Calculated properties

We ran HSE06 on SrSbO3 (C2/m) and found that its a-axis lattice constant is 10.08 angstrom, its b is 5.851 angstrom, its lattice parameter c is 5.905 angstrom, its crystallographic density Dx is 5.983 g/cm^3, its mean distance to the closest neighbouring atom is 2.127 angstrom and its lattice parameter β (conventional cell) is 124.9 °. When Ga6PAs5 (C2) (+3% axial strain in the [100] direction) is calculated with HSE06, the a-axis lattice constant is 13.00 angstrom, the b is 5.583 angstrom, the lattice parameter c is 8.001 angstrom, the crystallographic density Dx is 4.995 g/cm^3, the mean distance to the closest neighbouring atom is 2.432 angstrom and the d_min(As–first shell) is 2.452 angstrom. We ran r2SCAN on Cu2ZnSnSSe3 (P1) and found that its a-axis lattice constant is 5.624 angstrom, its b is 5.629 angstrom, its lattice parameter c is 6.876 angstrom, its crystallographic density Dx is 5.414 g/cm^3 and its mean distance to the closest neighbouring atom is 2.364 angstrom. When Zr2NiAsP (P63/mmc) is calculated with r2SCAN, the a-axis lattice constant is 3.794 angstrom, the lattice parameter c is 13.42 angstrom, the crystallographic density Dx is 6.893 g/cm^3 and the mean distance to the closest neighbouring atom is 2.490 angstrom. When ScZrCoZn (P4mm) is calculated with r2SCAN, the a-axis lattice constant is 3.246 angstrom, the lattice parameter c is 6.588 angstrom, the crystallographic density Dx is 6.232 g/cm^3 and the mean distance to the closest neighbouring atom is 2.792 angstrom. We ran r2SCAN+D3(BJ) on Zr2SnSSe5 (Cm) and found that its a-axis lattice constant is 6.578 angstrom, its b is 11.33 angstrom, its lattice parameter c is 6.204 angstrom, its crystallographic density Dx is 5.229 g/cm^3, its mean distance to the closest neighbouring atom is 2.633 angstrom and its lattice parameter β (conventional cell) is 90.52 °. We ran PBEsol on NaScBi2O6 (R3) and found that its a-axis lattice constant is 5.614 angstrom, its lattice parameter c is 15.44 angstrom, its crystallographic density Dx is 6.877 g/cm^3 and its mean distance to the closest neighbouring atom is 2.138 angstrom. When InGa5PSb5 (P3m1) is calculated with r2SCAN, the a-axis lattice constant is 4.313 angstrom, the lattice parameter c is 21.18 angstrom, the crystallographic density Dx is 5.370 g/cm^3 and the mean distance to the closest neighbouring atom is 2.601 angstrom. When tetragonal CsReO4 (I41/amd) is calculated with PBEsol, the a-axis lattice constant is 5.894 angstrom, the lattice parameter c is 14.62 angstrom, the crystallographic density Dx is 5.011 g/cm^3, the d_min(Cs–first shell) is 3.074 angstrom and the longest Cs–neighbour distance in the first coordination sphere is 3.074 angstrom. As measured, CsReO4 (orthorhombic H0_4, Pnma) has a density of 4.99 g/cm³. We ran r2SCAN on InGaBi2 (C2/m) (biaxial ε∥ = +0.8%, (001) plane) and found that its a-axis lattice constant is 7.016 angstrom, its b is 5.472 angstrom, its lattice parameter c is 11.97 angstrom, its crystallographic density Dx is 8.713 g/cm^3, its mean distance to the closest neighbouring atom is 2.895 angstrom and its d_min(In–first shell) is 2.842 angstrom. When Sr2MgGa2As4 (C2/m) is calculated with r2SCAN, the a-axis lattice constant is 15.61 angstrom, the b is 4.004 angstrom, the lattice parameter c is 7.332 angstrom, the crystallographic density Dx is 4.896 g/cm^3, the mean distance to the closest neighbouring atom is 2.648 angstrom and the lattice parameter β (conventional cell) is 109.0 °. When In4NPAs2 (P3m1) (at 1 GPa) is calculated with r2SCAN, the a-axis lattice constant is 4.067 angstrom, the lattice parameter c is 13.42 angstrom, the crystallographic density Dx is 5.651 g/cm^3, the mean distance to the closest neighbouring atom is 2.429 angstrom, the d_min(P–first shell) is 2.515 angstrom and the longest P–neighbour distance in the first coordination sphere is 2.542 angstrom.